DFT results

amorphous ternary oxide containing indium and gallium in a mole ratio of 2 to 1, O atom (neighbours Ga at 1.90 Å (which has 5 O), Ga at 1.98 Å (6 O), In at 2.25 Å (6 O), In at 2.29 Å (6 O)), pristine structure from quench run 2, 1 eV line broadening, absolute energy scale set by the measured peak of ZnO by r²SCAN with a full core hole (remark: such values missed their lab check; a learned potential made the glass) => O K-edge onset energy (σ = 0.25 Mb) 532.47 eV, centroid energy of the O K-edge absorption spectrum between 528 and 548 eV 538.65 eV, O K-edge XAS peak position (1st of 2 peaks) 534.8 eV, position of the 2nd of 2 oxygen K-edge absorption peaks 539.3 eV
amorphous In-Zn oxide (In:Zn = 1:2), O atom (neighbours Zn at 1.94 Å (which has 4 O), Zn at 1.97 Å (4 O), Zn at 2.00 Å (4 O), In at 2.24 Å (6 O)), defect-free, quenched sample 5, 1 eV broadening, energy scale calibrated to ZnO's measured peak by r²SCAN with a full core hole (remark: such values missed their lab check; a learned potential made the glass) => O K-edge onset energy (σ = 0.25 Mb) 532.09 eV, centroid energy of the O K-edge absorption spectrum between 528 and 548 eV 538.48 eV, O K-edge XAS peak position (1st of 2 peaks) 534.7 eV, position of the 2nd of 2 oxygen K-edge absorption peaks 540.9 eV
amorphous In-Ga-Zn oxide (In:Ga:Zn = 2:1:3), O atom (of a hydroxyl; neighbours Zn at 1.89 Å (which has 4 O), Zn at 2.04 Å (5 O), In at 2.30 Å (6 O); H at 0.970 Å; 0.97 Å from the defect) at interstitial H (charge +1; as a hydroxyl; nearest metals Zn at 2.3 Å, Zn at 2.4 Å, Ga at 2.5 Å, In at 2.9 Å and In at 2.9 Å), 1 eV broadening, energy scale calibrated to ZnO's measured peak by r²SCAN with a full core hole (remark: such values missed their lab check; a learned potential made the glass) => O K-edge onset energy (σ = 0.25 Mb) 533.73 eV, centroid energy of the O K-edge absorption spectrum between 528 and 548 eV 539.71 eV, O K-edge XAS peak position (1st of 3 peaks) 535.8 eV, position of the 2nd of 3 oxygen K-edge absorption peaks 539.2 eV, O K-edge absorption peak energy (3rd of 3 peaks) 542.1 eV
amorphous ternary oxide containing indium and gallium in a mole ratio of 1 to 2, O atom (of a hydroxyl; neighbours Ga at 1.92 Å (which has 4 O), In at 2.13 Å (6 O); H at 0.976 Å; 0.98 Å from the defect) at interstitial H (charge +1; as a hydroxyl; nearest metals Ga at 2.5 Å, In at 2.6 Å, Ga at 2.7 Å, Ga at 2.8 Å and In at 3.2 Å), 1 eV broadening, energies calibrated against the measured ZnO peak by r²SCAN with a full core hole (remark: such values missed their lab check; a learned potential made the glass) => O K-edge onset energy (σ = 0.25 Mb) 533.65 eV, centroid energy of the O K-edge absorption spectrum between 528 and 548 eV 539.51 eV, O K-edge XAS peak position (1st of 2 peaks) 538.1 eV, position of the 2nd of 2 oxygen K-edge absorption peaks 544.4 eV
low-density amorphous InGaZnO4 (5.24 g/cm³), O atom (neighbours Ga at 1.80 Å (which has 4 O), In at 2.06 Å (5 O), Zn at 2.19 Å (5 O)), pristine structure from quench run 5, 1 eV line broadening, absolute energy scale set by the measured peak of ZnO by r²SCAN with a full core hole (remark: such values missed their lab check; a learned potential made the glass) => O K-edge onset energy (σ = 0.25 Mb) 531.44 eV, centroid energy of the O K-edge absorption spectrum between 528 and 548 eV 538.50 eV, O K-edge XAS peak position (1st of 3 peaks) 533.7 eV, position of the 2nd of 3 oxygen K-edge absorption peaks 537.3 eV, O K-edge absorption peak energy (3rd of 3 peaks) 544.0 eV
amorphous ternary oxide containing indium and gallium in a mole ratio of 1 to 5, O atom (of a hydroxyl; neighbours Ga at 1.89 Å (which has 4 O), Ga at 1.90 Å (4 O); H at 1.018 Å; 1.02 Å from the defect) at interstitial H (charge +1; as a hydroxyl; nearest metals Ga at 2.3 Å, Ga at 2.5 Å, Ga at 2.6 Å, Ga at 3.0 Å and Ga at 3.2 Å), 1 eV broadening, energies calibrated against the measured ZnO peak by r²SCAN with a full core hole (remark: such values missed their lab check; a learned potential made the glass) => O K-edge onset energy (σ = 0.25 Mb) 534.05 eV, centroid energy of the O K-edge absorption spectrum between 528 and 548 eV 539.78 eV, O K-edge NEXAFS peak energy (sole peak) 539.8 eV
amorphous In-Ga-Zn oxide (In:Ga:Zn = 1:4:1), O atom (neighbours Ga at 1.83 Å (which has 4 O), Ga at 1.92 Å (5 O), Ga at 1.98 Å (5 O)), defect-free, quenched sample 1, 1 eV broadening, energy scale calibrated to ZnO's measured peak by r²SCAN with half a core hole (remark: such values missed their lab check; a learned potential made the glass) => O K-edge onset energy (σ = 0.25 Mb) 532.47 eV, centroid energy of the O K-edge absorption spectrum between 528 and 548 eV 539.51 eV, O K-edge XAS peak position (1st of 4 peaks) 536.2 eV, position of the 2nd of 4 oxygen K-edge absorption peaks 539.0 eV, O K-edge absorption peak energy (3rd of 4 peaks) 542.1 eV, photon energy of the 4th of 4 absorption maxima at the oxygen K edge 545.8 eV
amorphous In-Ga-Zn oxide (In:Ga:Zn = 2:3:1), O atom (neighbours Ga at 1.87 Å (which has 5 O), Ga at 1.92 Å (5 O), Ga at 2.06 Å (5 O), Ga at 2.14 Å (5 O)), defect-free, quenched sample 3, 1 eV broadening, energy scale calibrated to ZnO's measured peak by r²SCAN with half a core hole (remark: such values missed their lab check; a learned potential made the glass) => O K-edge onset energy (σ = 0.25 Mb) 533.46 eV, centroid energy of the O K-edge absorption spectrum between 528 and 548 eV 539.60 eV, O K-edge XAS peak position (1st of 3 peaks) 535.4 eV, position of the 2nd of 3 oxygen K-edge absorption peaks 538.3 eV, O K-edge absorption peak energy (3rd of 3 peaks) 541.4 eV
amorphous ternary oxide containing indium and zinc in a mole ratio of 5 to 1, O atom (neighbours In at 2.08 Å (which has 5 O), In at 2.11 Å (5 O), In at 2.27 Å (6 O), In at 2.27 Å (5 O)), pristine structure from quench run 2, 1 eV line broadening, absolute energy scale set by the measured peak of ZnO by r²SCAN with half a core hole (remark: such values missed their lab check; a learned potential made the glass) => O K-edge onset energy (σ = 0.25 Mb) 531.61 eV, centroid energy of the O K-edge absorption spectrum between 528 and 548 eV 538.44 eV, O K-edge XAS peak position (1st of 3 peaks) 533.7 eV, position of the 2nd of 3 oxygen K-edge absorption peaks 535.6 eV, O K-edge absorption peak energy (3rd of 3 peaks) 537.7 eV
amorphous Ga-Zn oxide (Ga:Zn = 2:1), O atom (of a hydroxyl; neighbours Ga at 1.84 Å (which has 4 O), Zn at 1.89 Å (4 O); H at 0.987 Å; 0.99 Å from the defect) at interstitial H (charge +1; as a hydroxyl; nearest metals Zn at 2.4 Å, Ga at 2.5 Å, Ga at 2.8 Å, Ga at 2.8 Å and Ga at 2.9 Å), 1 eV broadening, energy scale calibrated to ZnO's measured peak by r²SCAN with half a core hole (remark: such values missed their lab check; a learned potential made the glass; includes a lasting rearrangement of the glass) => O K-edge onset energy (σ = 0.25 Mb) 534.46 eV, centroid energy of the O K-edge absorption spectrum between 528 and 548 eV 540.82 eV, O K-edge NEXAFS peak energy (sole peak) 540.6 eV
amorphous In-Ga-Zn oxide (In:Ga:Zn = 3:2:1), O atom (neighbours Ga at 1.87 Å (which has 4 O), In at 2.18 Å (6 O), In at 2.28 Å (6 O), In at 2.31 Å (6 O)), defect-free, quenched sample 5, 1 eV broadening, energy scale calibrated to ZnO's measured peak by r²SCAN with half a core hole (remark: such values missed their lab check; a learned potential made the glass) => O K-edge onset energy (σ = 0.25 Mb) 532.16 eV, centroid energy of the O K-edge absorption spectrum between 528 and 548 eV 538.71 eV, O K-edge XAS peak position (1st of 2 peaks) 534.4 eV, position of the 2nd of 2 oxygen K-edge absorption peaks 538.2 eV
amorphous In-Zn oxide (In:Zn = 1:5), O atom (of a hydroxyl; neighbours Zn at 1.99 Å (which has 5 O), Zn at 2.03 Å (4 O), Zn at 2.15 Å (5 O); H at 0.967 Å; 0.97 Å from the defect) at interstitial H (charge +1; as a hydroxyl; nearest metals Zn at 2.2 Å, Zn at 2.3 Å, Zn at 2.5 Å, Zn at 2.8 Å and Zn at 2.9 Å), 1 eV broadening, energy scale calibrated to ZnO's measured peak by r²SCAN with a full core hole (remark: such values missed their lab check; a learned potential made the glass) => O K-edge onset energy (σ = 0.25 Mb) 532.13 eV, centroid energy of the O K-edge absorption spectrum between 528 and 548 eV 539.46 eV, O K-edge XAS peak position (1st of 5 peaks) 533.0 eV, position of the 2nd of 5 oxygen K-edge absorption peaks 536.2 eV, O K-edge absorption peak energy (3rd of 5 peaks) 538.8 eV, photon energy of the 4th of 5 absorption maxima at the oxygen K edge 542.1 eV
amorphous ternary oxide containing indium and zinc in a mole ratio of 2 to 1, O atom (neighbours Zn at 2.04 Å (which has 4 O), In at 2.11 Å (5 O), In at 2.20 Å (6 O), In at 2.57 Å (6 O)), pristine structure from quench run 2, 1 eV line broadening, absolute energy scale set by the measured peak of ZnO by LAK with a full core hole on r²SCAN geometries (remark: such values missed their lab check; a learned potential made the glass) => O K-edge onset energy (σ = 0.25 Mb) 531.22 eV, centroid energy of the O K-edge absorption spectrum between 528 and 548 eV 537.92 eV, O K-edge XAS peak position (1st of 2 peaks) 533.0 eV, position of the 2nd of 2 oxygen K-edge absorption peaks 536.8 eV